- MgPbSSe (#187), (11-20) surface plane, 3.9 Å film: HSE06@PBE E_vac − E_CBM 3.1 eV